Simulation summary

formula	space group	case	method	remark	result
trigonal Ge2Sb2Te5	-	positive charge carriers (holes)	r2SCAN+SOC	The undoped crystal's own electrons and holes change the coefficient by 10 μV/K or more up to 10¹⁸ per cm³ at 300 K, up to 10¹⁹ at 600 K and up to 10²⁰ at 900 K, and the second set's often at heavier doping and lower temperature too. Those values hang on the gap, and on giving electrons and holes the same relaxation time. r2SCAN usually makes a gap too narrow. HSE06 gives these bands a gap of 0.25 eV	S (900 K, doping 1e+18 cm⁻³) 66 μV/K; S (900 K, doping 1e+19 cm⁻³) 115 μV/K; S (900 K, doping 1e+21 cm⁻³) 94 μV/K
SrSnS2	No. 14	-	r2SCAN+rVV10 and r2SCAN	-	e⁻ polaron eff. mass 0.54 m_0
YTiMnSi2	I-4m2	-	r2SCAN+SOC	-	magnetic anisotropy energy density 0.18 MJ/m³
Ac4Ir2S	R-3m	193Ir Mössbauer spectrum	r2SCAN+rVV10	-	quadrupole splitting ΔEQ of Ir -0.40 mm/s; Vzz(Ir) -2.61 ×10²¹ V/m²; Ir-site field-gradient asymmetry parameter 0.00
Ba2HgPuS5	Cc	-	r2SCAN+rVV10	-	atomization energy per atom 4.50 eV/atom; density 6.13 g cm⁻³
gamma-MnP4	-	As incorporated on the P sublattice (As_P), site 4a at 0.2 0.25 0.44	r2SCAN with HSE06 band edges	-	number of unpaired electrons (q = -2) 2
wurtzite BeO	P63mc	Li on Be's site next to Li on Be's site	DFT (r2SCAN)	-	(0/-) acceptor level above the valence band 0.35 eV
CrNi5Pt2	No. 55	-	DFT (r2SCAN)	-	distance to the convex hull 53 meV/atom; density of states at the Fermi energy 1.08 per eV per atom; bare Sommerfeld coefficient 20.40 mJ/(mol K²); density 12.54 g cm⁻³; ΔEf with SOC -0.109 eV/atom